Simulation summary

When the band of the antisymmetric Ge-H stretch of GeH3 bonded to Si (one mode per cell) at the reacting site after the step GeH4(g) → GeH3* + H* (at the two atoms of one dimer (bare Si and bare Si)) on clean Si0.5Ge0.5(001)-2×1 (2.5 nm² supercell) is calculated with PBEsol (remark: not checked against measurements; the product may have lower forms), the infrared intensity I_⊥ (per cell, field perpendicular to the surface plane) is 2.2 km/mol.
We ran PBEsol on the band of the bend of OH bonded to Si (one mode per cell) at the reacting site after the step O-H* + MoO2Cl2 → O-MoO2Cl* + HCl on Si(100)-(2×1), with one OH and one H on each dimer, and every OH on the same side of the row (1.2 nm² cell) (remark: not checked against measurements; the product may have lower forms) and found that its infrared intensity I_⊥ (per cell, field perpendicular to the surface plane) is 120 km/mol.
When the band of the bend of NH bonded to two Si (the 2nd highest in wavenumber of 3 such; one mode per cell) at the reacting site after the step N-H* + SiMe3Cl → N-SiMe2Cl* + CH4 on β-Si3N4(0001) (NH2: 6.0 nm⁻², NH: 6.0 nm⁻²) (1.5 nm² supercell) is calculated with rev-vdW-DF2 (remark: not checked against measurements; the product may have lower forms), the infrared intensity I_⊥ (per cell, field perpendicular to the surface plane) is 0.2 km/mol.
We ran r²SCAN+rVV10 on the band of the torsion of OH bonded to Si (the lower in wavenumber of 2 such; one mode per cell) at the reacting site after the step O-H* + SiMe3(NMe2) → O-SiMe2(NMe2)* + CH4 on amorphous SiO2 surface with 4.1 OH groups per nm² (1.5 nm² supercell) (remark: not checked against measurements; one small patch, and a learned potential made the glass; noisy force constants; the product may have lower forms) and found that its infrared intensity I_⊥ (per cell, field perpendicular to the surface plane) is 0.3 km/mol.
We ran PBEsol on the band of the skeletal bend at N bonded to two C and two Ru (mixed with the rock of CH3 bonded to N; symmetric Ru-N stretch of N bonded to two C and two Ru; the highest in wavenumber of 3 such; one mode per cell) at the reacting site before the step NMe2* + H* → HNMe2 (earlier: HNMe2 dissociates at a bond to H) on pristine Ru(0001) (1.0 nm² supercell) (remark: not checked against measurements) and found that its infrared intensity I_⊥ (per cell, field perpendicular to the surface plane) is 0.4 km/mol.
When the band of the torsion of OH bonded to Mo (mixed with the bend of OH bonded to two Al; one mode per cell) at the reacting site after the step O-MoF5* + H2O → O-MoF4(OH)* + HF (earlier: MoF6 binds at O-H and loses F as HF) on hydroxylated α-Al2O3(0001) surface with 15.3 bridging OH groups per nm² (1.4 nm² supercell) is calculated with PBEsol (remark: not checked against measurements; the product may have lower forms; less sure, as it couples to atoms that were held), the infrared intensity I_⊥ (per cell, field perpendicular to the surface plane) is 0.9 km/mol.
We ran rev-vdW-DF2 on the band of the scissor of SiH2 bonded to Ge and Si (mixed with the antisymmetric deformation of SiH3 bonded to Si; one mode per cell) at the reacting site after the step Si2H6(g) → Si2H5* + H* (at neighbouring atoms of two dimers in one row (bare Ge and bare Ge)) on bare Ge(001)-2×1 (2.6 nm² supercell) (remark: not checked against measurements; the product may have lower forms) and found that its infrared intensity I_⊥ (per cell, field perpendicular to the surface plane) is 2.7 km/mol.
When the band of the antisymmetric Hf-Cl stretch of Cl bonded to Hf (2 modes per cell) at the reacting site after the step HfCl4 → HfCl3* + Cl* on pristine Cu(111) (0.9 nm² supercell) is calculated with rev-vdW-DF2 (remark: not checked against measurements; the product may have lower forms), the infrared intensity I_⊥ (per cell, field perpendicular to the surface plane) is 0.0 km/mol.
We ran rev-vdW-DF2 on the band of the O-H stretch of hydrogen-bonded OH bonded to two Hf (one mode per cell) at the reacting site before the step OH* + aniline → NHPh* + H2O on hydroxylated monoclinic HfO2(-111) slab carrying 2.3 bridging and 2.3 terminal OH groups per square nanometer (1.3 nm² supercell) (remark: not checked against measurements) and found that its infrared intensity I_⊥ (per cell, field perpendicular to the surface plane) is 38 km/mol.
When the band of the bend of NH bonded to three Al (the 4th highest in wavenumber of 4 such; one mode per cell) at the reacting site after the step N-H* + SiMe3(NMe2) → N-SiMe3* + HNMe2 on (NH2 + H)/AlN(10-10) at full coverage (one NH2 atop each surface Al, one H atop each surface N) (0.9 nm² supercell) is calculated with r²SCAN+rVV10 (remark: not checked against measurements; the product may have lower forms), the infrared intensity I_⊥ (per cell, field perpendicular to the surface plane) is 25 km/mol.